Calculated properties

compound	symmetry	case	experimental value	method	remark	result
tetragonal Al4Sr(100) slab	I4/mmm	8.8 Å film	-	DFT (r2SCAN)	-	surface energy 0.87 J/m²
monoclinic Ga2InN6Sc3	Cm	neutral Sc-on-Ga antisite (Sc_{Ga}) (site 1 of 2), 24-atom cell, from the pure elements	-	RPBE	doubtful: it includes the strain energy of another functional's geometry	formation energy -3.70 eV
orthorhombic Ge2N2O(010) slab	Cmc2_1	5.8 Å film	-	HSE06@PBE	-	calculated smallest direct gap 2.700 eV
Al	-	slab model of the (110) surface, about 10 Å thick, with Ni for the outermost Al	-	DFT (PBEsol)	-	work function 4.59 eV
trigonal ordered In0.5Ga0.5N	P3m1	-	-	DFT (PBEsol)	-	lattice constant a 3.354 Å; lattice constant c 22.01 Å
α-cristobalite GeO2	P41212	(100) surface, 7.4 Å film	-	DFT (PBE)	-	electron affinity 4.77 eV
trigonal ordered MgBr1.5I0.5	P3m1	substitutional S on the I site (S_{I}), 11.1% S	-	PBE+D3(BJ)	-	lattice constant a 3.865 Å; lattice constant c 12.86 Å; mean distance from the doped site to its 3 nearest neighbours 2.441 Å; change in volume per atom -1.345 %
orthorhombic O5Ta2(010) slab	Cmmm	6.6 Å film	-	optB88-vdW	doubtful: it includes the strain energy of another functional's geometry	surface energy 0.93 J/m²
cubic Ru(111) slab	Fm-3m	10.9 Å film	Ru (hcp, P63/mmc): work function = 4.71 eV (298 K)	DFT (PBEsol)	-	work function 5.06 eV
tetragonal In2Ni(101) slab	I4/mcm	4.2 Å film	-	SevenNet-l3i5 (machine-learned potential)	-	surface energy 0.56 J/m²
BSb	-	substitutional Si on the B site (Si_{B}) in a sheet, 1 in 16	-	hybrid DFT (HSE06)	-	ionization potential 5.08 eV
hexagonal Sc2Si3Y2	P-6m2	-	-	DFT (r2SCAN)	-	elastic constant C44 29.68 GPa